* anti-bixbyite Zn3N2: r2SCAN+rVV10 shear modulus 66 GPa, Young's modulus of elasticity 174 GPa
* Lu2Fe2Ge2C (C2/m, monoclinic): r2SCAN shear modulus 72 GPa, Young's modulus of elasticity 178 GPa
* Rh3TlPbSe2 (R-3m, rhombohedral): r2SCAN+rVV10 shear modulus 50 GPa, Young's modulus of elasticity 129 GPa
* C2N2 (Pbca, orthorhombic): r2SCAN shear modulus 3 GPa, Young's modulus of elasticity 7 GPa
* alumotantite (AlTaO4): r2SCAN shear modulus 145 GPa, Young's modulus of elasticity 367 GPa
* SmCuPb (P63mc): r2SCAN shear modulus 48 GPa, Young's modulus of elasticity 119 GPa
* CdAu2SiSe2S2 (C2, monoclinic): r2SCAN+rVV10 shear modulus 13 GPa, Young's modulus of elasticity 36 GPa
* NaGaGeS4 (I-4, tetragonal): r2SCAN+rVV10 shear modulus 12 GPa, Young's modulus of elasticity 31 GPa
* KPt2Te3 (R-3m, rhombohedral): r2SCAN+rVV10 shear modulus 16 GPa, Young's modulus of elasticity 40 GPa
* HfTiN2 (P4/mmm, tetragonal): r2SCAN+rVV10 shear modulus 185 GPa, Young's modulus of elasticity 457 GPa
* Ti2GeSi3 (Pmmn, orthorhombic): r2SCAN shear modulus 105 GPa, Young's modulus of elasticity 249 GPa
* Pt2HfSi (Cmcm, orthorhombic): r2SCAN shear modulus 88 GPa, Young's modulus of elasticity 234 GPa